r2SCAN+U run on Ba3CaCo2O8 (space group P-3m1) finished: Pugh's ratio B/G = 2.46, v_l = 4.91 km s⁻¹, transverse sound velocity = 2.52 km s⁻¹, Debye velocity = 2.83 km s⁻¹, Debye temperature T_D = 332 K, κ_min = 0.86 W m-1 K-1
r2SCAN+rVV10 run on Ba4Bi5Sn2 (space group P2/m) (remark: metallic, and in good metals electrons carry most of the heat) finished: Pugh's ratio B/G = 2.10, v_l = 2.84 km s⁻¹, transverse sound velocity = 1.53 km s⁻¹, Debye velocity = 1.71 km s⁻¹, Debye temperature T_D = 152 K, κ_min = 0.29 W m-1 K-1
r²SCAN run on Cu8GeMg3 (space group R3m) (remark: metallic, and in good metals electrons carry most of the heat) finished: Pugh's ratio B/G = 2.77, v_l = 4.98 km s⁻¹, transverse sound velocity = 2.46 km s⁻¹, Debye velocity = 2.76 km s⁻¹, Debye temperature T_D = 343 K, κ_min = 0.96 W m-1 K-1
r2SCAN+rVV10 run on AgAuCl4 (space group C2/c) finished: Pugh's ratio B/G = 3.07, v_l = 2.36 km s⁻¹, transverse sound velocity = 1.13 km s⁻¹, Debye velocity = 1.27 km s⁻¹, Debye temperature T_D = 131 K, κ_min = 0.31 W m-1 K-1
r2SCAN+U run on Ba3NiO9Ru2 (space group P-3m1) finished: Pugh's ratio B/G = 1.80, v_l = 6.16 km s⁻¹, transverse sound velocity = 3.48 km s⁻¹, Debye velocity = 3.87 km s⁻¹, Debye temperature T_D = 490 K, κ_min = 1.3 W m-1 K-1
r2SCAN+rVV10 run on Au2Sb2Te (space group Cmc2_1) (remark: metallic, and in good metals electrons carry most of the heat) finished: Pugh's ratio B/G = 5.25, v_l = 3.04 km s⁻¹, transverse sound velocity = 1.18 km s⁻¹, Debye velocity = 1.34 km s⁻¹, Debye temperature T_D = 136 K, κ_min = 0.35 W m-1 K-1
r²SCAN run on CoP3Si3 (space group P2_1) finished: Pugh's ratio B/G = 1.23, v_l = 8.50 km s⁻¹, transverse sound velocity = 5.31 km s⁻¹, Debye velocity = 5.85 km s⁻¹, Debye temperature T_D = 701 K, κ_min = 1.7 W m-1 K-1
r²SCAN run on In3La3Zn8 (space group Immm) (remark: metallic, and in good metals electrons carry most of the heat) finished: Pugh's ratio B/G = 1.80, v_l = 4.06 km s⁻¹, transverse sound velocity = 2.29 km s⁻¹, Debye velocity = 2.55 km s⁻¹, Debye temperature T_D = 274 K, κ_min = 0.63 W m-1 K-1
r²SCAN run on BaMnNd2S5 (space group I4/mcm) finished: Pugh's ratio B/G = 1.91, v_l = 4.66 km s⁻¹, transverse sound velocity = 2.59 km s⁻¹, Debye velocity = 2.88 km s⁻¹, Debye temperature T_D = 298 K, κ_min = 0.66 W m-1 K-1
r²SCAN run on Al3Sc5 (space group P4/mmm) (remark: metallic, and in good metals electrons carry most of the heat) finished: Pugh's ratio B/G = 1.54, v_l = 6.70 km s⁻¹, transverse sound velocity = 3.95 km s⁻¹, Debye velocity = 4.38 km s⁻¹, Debye temperature T_D = 474 K, κ_min = 1.1 W m-1 K-1
r²SCAN run on Mg5SrY4 (space group P4/mmm) (remark: metallic, and in good metals electrons carry most of the heat) finished: Pugh's ratio B/G = 1.64, v_l = 4.62 km s⁻¹, transverse sound velocity = 2.68 km s⁻¹, Debye velocity = 2.97 km s⁻¹, Debye temperature T_D = 287 K, κ_min = 0.58 W m-1 K-1
r²SCAN run on CGaNTi3 (space group P-3m1) (remark: metallic, and in good metals electrons carry most of the heat) finished: Pugh's ratio B/G = 1.36, v_l = 8.13 km s⁻¹, transverse sound velocity = 4.96 km s⁻¹, Debye velocity = 5.48 km s⁻¹, Debye temperature T_D = 709 K, κ_min = 1.9 W m-1 K-1
r²SCAN run on Au2BaGa6 (space group P4/mmm) (remark: metallic, and in good metals electrons carry most of the heat) finished: Pugh's ratio B/G = 2.56, v_l = 3.46 km s⁻¹, transverse sound velocity = 1.75 km s⁻¹, Debye velocity = 1.96 km s⁻¹, Debye temperature T_D = 213 K, κ_min = 0.51 W m-1 K-1
r²SCAN run on CGa2Mn2Y2 (space group C2/m) (remark: metallic, and in good metals electrons carry most of the heat) finished: Pugh's ratio B/G = 1.37, v_l = 5.32 km s⁻¹, transverse sound velocity = 3.23 km s⁻¹, Debye velocity = 3.57 km s⁻¹, Debye temperature T_D = 409 K, κ_min = 0.97 W m-1 K-1
r²SCAN run on B2BaO6Zr (space group R-3) finished: Pugh's ratio B/G = 2.38, v_l = 5.90 km s⁻¹, transverse sound velocity = 3.06 km s⁻¹, Debye velocity = 3.43 km s⁻¹, Debye temperature T_D = 432 K, κ_min = 1.2 W m-1 K-1
r²SCAN run on H2NaNpO4 (space group P2_12_12_1) finished: Pugh's ratio B/G = 1.98, v_l = 3.92 km s⁻¹, transverse sound velocity = 2.15 km s⁻¹, Debye velocity = 2.40 km s⁻¹, Debye temperature T_D = 319 K, κ_min = 0.91 W m-1 K-1